Simulation summary

Al3Hf in No. 139, free-standing wire, 1.49 nm across and running along [100],, tI8 D0₂₂ lattice, 40 atoms per period along the axis, as Al30Hf10 by r²SCAN (remark: partly reconstructed from the ideal cut; magnetic here, unlike the bulk, perhaps spuriously; functionals differ widely on its moments) => max. site magnetic moment 0.22 μ_B, minimum atomic magnetic moment m_min (negative when opposite to the largest moment) -0.05 μ_B, net total of the atom-resolved magnetic moments (40-atom cell) 0.26 μ_B
α-cristobalite SiO2(101) surface with 4.9 single silanol groups per nm², band of the antisymmetric Mo-Cl stretch of Cl bonded to Mo (one mode per cell) at the reacting site before the step O-MoCl4* + N2H4 → O-MoCl3(NHNH2)* + HCl (earlier: MoCl5 binds at O-H and loses Cl as HCl), simulation cell of 1.6 nm² by rev-vdW-DF2 (remark: not checked against measurements) => infrared intensity per cell for polarization perpendicular to the surface 1.1 km/mol
CuAl2 in No. 140, randomly distributed substitutional Nb on Al sites, 4% of Al sites, equivalent to 2.9 per 100 total lattice sites by r2SCAN on PBEsol geometries (remark: many defects may have changed form on relaxing) => approximate Cu share of the projected DOS at the Fermi level 46 %, approximate Al share of the projected DOS at the Fermi level 35 %, approximate Nb share of the projected DOS at the Fermi level 19 %
amorphous HfO2 slab, bare before O was replaced by 2 Cl at 7.5 per nm², recoil ejection of HfCl3 from the surface, E_recoil = 4.456 eV applied to HfCl3 as a whole along the outward surface normal, 3 Hf-Cl surface bonds, Hf 1.39 Å below the topmost atom, 1.19 nm² cell, 0 K, single trajectory, desorbing fragment = kicked atoms and any ligands dragged along, minus those lost by r2SCAN molecular dynamics (remark: a learned potential made the glass) => force pulling the departing fragment back at t = 266.04 fs 0.16 eV/Å, force pulling the departing fragment back at t = 317.03 fs 0.90 eV/Å, force pulling the departing fragment back at t = 377.03 fs 0.00 eV/Å, force pulling the departing fragment back at t = 437.03 fs -0.47 eV/Å, force pulling the departing fragment back at t = 497.03 fs 0.99 eV/Å, force pulling the departing fragment back at t = 560.03 fs 0.57 eV/Å
cubic Sc2O3 in No. 206, substitutional Mg impurity at the Sc site (Mg(Sc)), Sc site in a shell of 6 O, mean radius 2.12 Å, charge states +1 and 0 with net moments of 2 μB and 1 μB respectively by r²SCAN (remark: the same atoms are lower as another defect; one charge would lose its carrier to a band; such values missed their lab check) => effective vibrational quantum ħΩ at charge +1 along the generalized coordinate Q between charge states +1 and 0 26 meV, relaxation energy in charge state 0, from the equilibrium geometry of charge state +1 0.64 eV, HR factor, q = 0, starting at the q = +1 geometry 11, effective vibrational quantum ħΩ at charge 0 along the generalized coordinate Q between charge states +1 and 0 48 meV, emission FWHM at 0 K for electron capture in charge state +1 0.43 eV
monoclinic ZrO2 in P21/c, interstitial Fe, in the lowest form on its migration path by GGA-PBEsol (remark: a rival form or path lies close; the supercell may bias an open shell's anisotropy; not checked against measurements) => lowest principal value of the defect elastic dipole, q = +3, Fermi energy at the valence-band maximum (expansion positive) 1.1 eV, middle eigenvalue of the elastic dipole tensor, charge state +3, E_F at the valence band maximum (positive for lattice expansion) 6.4 eV, maximum principal elastic dipole, charge +3, E_F − E_VBM = 0 (positive for expansion) 15.3 eV
CH4 adsorbed on bare tetragonal SrTiO3(001) with SrO termination, non-dissociative adsorption, θ = 0.83 nm⁻² by rev-vdW-DF2//r2SCAN+rVV10 (remark: the real surface's reconstruction is left out) => ΔE_ads (negative means binding) -0.19 eV
TiSi2 in No. 70, Cd solute, rich limits from the elemental reference phases or the onset of spontaneous vacancy formation, neglecting secondary compound phases by r²SCAN (remark: this method missed its lab check) => Ti-rich equilibrium activation enthalpy of diffusion via V_Si, with its most stable site as the zero of energy 2.09 eV, Si-rich equilibrium activation enthalpy of diffusion via V_Si, with its most stable site as the zero of energy 2.88 eV
cadmium-doped germanium (Fd-3m) with a substitutional dopant concentration of 6.8×10²⁰ cm⁻³ (1.56 at.%), neutral dopants arranged periodically, fixed undoped r2SCAN cell, without spin-orbit interaction, E_c evaluated at L by TASK on r2SCAN geometries (remark: not checked against measurements; the band is ill-defined at some k-points; the Fermi level is uncertain) => E_V − E_F 0.460 eV, height of the conduction-band minimum (CBM) above the Fermi energy 1.024 eV
amorphous oxide with a metal composition of In:Ga:Zn = 1:1:4, O atom (bonded to 1 In and 3 Zn; 3.35 Å from the defect) at an O vacancy (charge 0; the missing O was bonded to 4 Zn; nearest metals Zn at 1.6 Å, Zn at 1.7 Å, Zn at 1.8 Å, Zn at 1.8 Å and Ga at 3.5 Å) by r²SCAN (remark: such values missed their lab check; a learned potential made the glass) => NQCC C_Q for ¹⁷O -2.80 MHz, asymmetry parameter of the nuclear quadrupole interaction 0.86
gas-phase dissociative electron attachment e⁻ + V(O)Et3 → VEt3⁻ (rearranged) + O by B2GP-PLYP-D3(BJ)//ωB97X-D3(BJ) (remark: not checked against measurements) => thermochemical threshold at 0 K 6.52 eV
amorphous InGaO_x (In/Ga = 1/2), O atom (bonded to 3 Ga; 2.96 Å from the defect) at an O vacancy holding two H (charge +2; as one H on metal and a hydroxyl; the missing O was bonded to 3 Ga; nearest metals Ga at 1.8 Å, Ga at 2.3 Å, Ga at 2.7 Å, Ga at 3.0 Å and Ga at 3.0 Å) by LAK on r2SCAN geometries (remark: such values missed their lab check; a learned potential made the glass) => NQCC C_Q for ¹⁷O 6.18 MHz
chd adsorbed on Ir(111) precovered with 1.9 (Cp) per nm², 1.61 nm² cell, chd: 1,3-cyclohexadiene by r2SCAN+rVV10//rev-vdW-DF2 (remark: the same calculation in rev-vdW-DF2 missed its lab check on clean surfaces; the layer has a lower arrangement that the search missed; the clean surface's cell may differ in width) => coverage-induced change in adsorption energy from the clean surface (positive if weaker) 0.40 eV
amorphous oxide with a metal composition of In:Ga:Zn = 1:3:6, Zn atom (bonded to 4 O; to 5 O without the defect; 2.08 Å from the defect) at an O vacancy (charge 0; the missing O was bonded to 1 In, 1 Ga and 2 Zn; nearest metals In at 1.6 Å, Ga at 1.9 Å, Zn at 2.1 Å, Zn at 2.1 Å and Zn at 3.5 Å) by r²SCAN (remark: such values missed their lab check; a learned potential made the glass) => zinc-67 quadrupolar coupling C_Q -17.8 MHz, asymmetry parameter of the nuclear quadrupole interaction 0.87
near-interface Si dangling bond with three O back-bonds at SiO2/Si(001), 3.1 Å into the amorphous SiO2 from interface 1, total charge 0, reaction: Si• + NH3 → Si-NH2 + H by r²SCAN (remark: one path at one site in one model; the bonds that change differ from those named; the products have a lower arrangement; not checked against measurements) => E_a,rev 0.21 eV
otherwise H-covered 4H-SiC(11-20), reaction CH3Cl(g) → CH3* + Cl* (dissociative adsorption; CH3 goes to the C atom and Cl to the Si atom) at two bonded surface atoms (bare Si and bare C), 1.07 nm² cell by HSE06-D3(BJ)//r2SCAN+rVV10 (remark: its electronic state is in doubt; its k-points omit Γ, so the gap may be too wide) => calculated band gap of the thin slab at the transition state (surface states included) 0.58 eV
amorphous oxide with a metal composition of In:Ga:Zn = 4:2:3, Ga atom (neighbours O at 1.82, 1.86 and 1.93 Å; H at 1.56 Å; nearest metal Zn at 2.84 Å; 1.56 Å from the defect) at an O vacancy holding one H (charge -1; as H on metal; the missing O was bonded to 1 In, 1 Ga and 1 Zn; nearest metals Ga at 1.8 Å, Zn at 2.5 Å, In at 2.6 Å, Zn at 3.0 Å and In at 3.5 Å) by LAK ΔSCF on r2SCAN geometries (remark: not checked against measurements; a learned potential made the glass; it may ionize in a larger cell; metals trap two of the electrons, and in HSE06 such forms are almost never as stable as charge +1; without the cell's charged background, about 0.2 eV higher per unit of positive charge) => Ga 2p core-level binding energy shift relative to the Ga average in the defect-free film 0.27 eV
amorphous GaZnO_x (Ga/Zn = 5/1), Ga atom (bonded to 6 O; 3.94 Å from the defect) at an O vacancy (charge +2; the missing O was bonded to 3 Ga; nearest metals Ga at 1.9 Å, Ga at 2.6 Å, Ga at 2.8 Å, Ga at 3.0 Å and Ga at 3.0 Å) by LAK on r2SCAN geometries (remark: such values missed their lab check; a learned potential made the glass; includes a lasting rearrangement of the glass) => NQCC C_Q for Ga-71 15.1 MHz
Ge(100)-(2×1), with one H on each dimer atom, etch step (*Ge)2(*GeH)Ge(OH) + H2O(g) + NH3(g) → (*Ge)(*GeH)Ge(OH)2 + *GeH + NH3(g) (H2O breaking the Ge-Ge back bond, with NH3 as the proton's relay), 1.28 nm² cell by r2SCAN+rVV10 (remark: its k-points omit Γ, so the gap may be too wide) => slab valence band maximum (VBM) including surface states, relative to vacuum, before reaction -4.93 eV, LUMO level of the slab before the etch step (E_vac = 0) -3.55 eV, highest occupied eigenvalue of the reacted slab, referenced to the vacuum level, with no gas-phase products present -5.08 eV
bare Cu(110) surface, band of the antisymmetric N-C stretch of CH3 bonded to N (mixed with the rock of CH3 bonded to N; one mode per cell) at the reacting site after the step SiMe3(NMe2) → SiMe3* + NMe2*, simulation cell of 1.1 nm² by rev-vdW-DF2 (remark: not checked against measurements; the product may have lower forms) => infrared intensity per cell for polarization perpendicular to the surface 0.0 km/mol
hexagonal La2O3 in P-3m1, Bi on La's site, charge 0, atom: O with 1 Bi at 2.20 Å and 3 La at 2.41 Å, 2.2 Å from the defect by r²SCAN => ground-state partial charge on oxygen from Bader analysis -1.33 e, change in O Bader charge relative to the perfect crystal 0.03 e
SiO2/Si0.5Ge0.5(001) stack with the Si0.5Ge0.5 coherently strained to silicon, O atom (bonded to 2 Si at 1.62 Å with an angle of 148°; 2.4 Å from the defect's centre; 5.5 Å into the amorphous SiO2 from the other interface) at an O vacancy (charge 0; 4.5 Å into the amorphous SiO2 from the interface) in a stack by r2SCAN ΔSCF on HSE06 geometries (remark: atoms' shifts narrowly missed their lab check; one small model of the interface; the alloy is an ordered stand-in) => O 1s XPS peak shift toward higher binding energy from the average position inside the amorphous SiO2 before the defect is introduced -0.21 eV
GaAs, vacancy-Cu pair (V(As)–Cu(Ga)), charge -1, atom: Ga with 3 As at 2.51 to 2.62 Å and 1 Ga at 2.95 Å, 2.0 Å from the defect by HSE06 ΔSCF on r2SCAN geometries (remark: such values missed their lab check, which had only other elements; one k-point can split like atoms by about 0.3 eV) => Ga 2p core-level shift (CLS) referenced to the ideal bulk crystal -0.32 eV
the reaction ScCl3* → ScCl2* + Cl* on Al/Sc-terminated Al3Sc(111) precovered with 8.6 CH3 per nm², 1.16 nm² cell by harmonic transition-state theory on r2SCAN+rVV10//rev-vdW-DF2 (remark: the same calculation in rev-vdW-DF2 missed its lab check on clean surfaces' barriers; any barrier to entering the layer is left out; only an estimate, as no saddle converged; may be too fast, as any rise to the separated fragments isn't counted) => decadic logarithm of the reactive sticking coefficient at 300 °C in the absence of blocking by the layer -7.3
amorphous oxide with a metal composition of In:Ga:Zn = 2:3:1, In atom (bonded to 5 O; to 6 O without the defect; 3.06 Å from the defect) at interstitial H (charge -1; as a hydroxyl; nearest metals In at 2.6 Å, Ga at 2.8 Å, In at 2.9 Å, Ga at 3.0 Å and In at 3.1 Å) by HSE06 on r2SCAN geometries (remark: such values missed their lab check, which had only other elements; a learned potential made the glass; metals trap two of the electrons, and in HSE06 such forms are almost never as stable as charge +1; includes a lasting rearrangement of the glass) => ¹¹⁵In NMR quadrupolar coupling parameter C_Q 253 MHz
AlClF2* → AlClF* + F* on the Al-terminated NiAl(100) surface by harmonic transition-state theory on optB88-vdW//rev-vdW-DF2 (remark: the same calculation in rev-vdW-DF2 missed its lab check on barriers) => lg(k_fwd/s⁻¹) at 200 °C 8.8, lg(k_fwd/s⁻¹) at 300 °C 9.6, lg(k_fwd/s⁻¹) at 400 °C 10.1, log10 of the backward rate constant in site⁻¹ s⁻¹ at 300 °C and unit coverages 9.5, common logarithm of the reaction probability per molecule striking the surface from the gas at 300 °C 0.0
hydroxylated α-Al2O3(0001) with 15.3 bridging OH/nm², reaction O-H* + O-HfCl3* → (O)2HfCl2* + HCl (later ligand exchange; following O-H* + HfCl4 → O-HfCl3* + HCl; the grafted Hf is bonded to one O and two OH of the surface), surface supercell of 1.37 nm² by HSE06-D3(BJ)//r2SCAN+rVV10 (remark: r2SCAN+rVV10 missed its lab check on barriers; a lower path may exist; the path ends above the lowest product, and the step's own rise may be far lower) => energetic span δE, max(E_j − E_i) with state j after state i, desorption included 2.17 eV
Ru2Si in Pnma, free-standing 0.2 nm thick (010) film, 1 atomic layer, 300 K, current along [001] by r²SCAN (remark: not checked against measurements; magnetic here, unlike the bulk, perhaps spuriously) => ballistic conductance per unit width 1.14 G₀/nm, ballistic electrical conductance divided by cross-section area 0.440 ×10¹⁵ S/m², bulk-normalized ballistic conductance per area 0.812, ratio of electrical conductivity to that of the bulk for a common constant relaxation time 0.998, relative contribution of the majority spin channel to the total ballistic conductance 33 %
cubic Y2O3, vacancy-Si pair (V(O)–Si(Y)), charge +3, C1 symmetry, local vibrational mode: the highest of 4 by HSE06 at r2SCAN's lattice (remark: its lab check passed, but had no case like this) => ω_harm 824 cm-1
H_i near the Al2O3/GaAs(001) interface with As termination, 7.3 Å into the GaAs from interface 2, the lower As-terminated (001) face of GaAs against Al2O3, bonded to 1 As + 1 Ga at charge +1, bonded to 1 Ga at charge -1, Fermi level at the VBM of GaAs, against H2 molecules by HSE (remark: one site in one model; not checked against measurements) => formation energy of the defect with charge q = +1 0.74 eV, formation energy of the defect with charge q = 0 1.84 eV
hydroxylated wurtzite ZnO(0001) surface with 5.6 OH per nm² in bridge sites, surface O atom (bonded to H and Zn, and to Hf of the adsorbate; donating an H bond to O; 0.5 Å above the adsorbate-free surface's top heavy atom; one of 2 alike) beside intact adsorbed Hf(NMe2)4, coverage 0.92 × 10¹⁴ cm⁻² by r2SCAN+rVV10 (remark: the slab has an unscreened polarization field; a bond of the surface opens) => O–H bond length 0.97 Å, O–Zn bond length 2.01 Å, substrate–adsorbate bond distance d(O–Hf) 2.21 Å, d(H···O) of the donated H-bond 2.16 Å
gas-phase abstraction Ti(CH3CH(CH3)O)4 + OH → Ti(CH3CH(CH2)O)(CH3CH(CH3)O)3 + H2O by PBE0-D3(BJ)//ωB97X-D3(BJ) (remark: the same calculation in ωB97M-V missed its lab check on transition metals' reaction enthalpies) => ΔH of reaction at 298 K -62.6 kJ/mol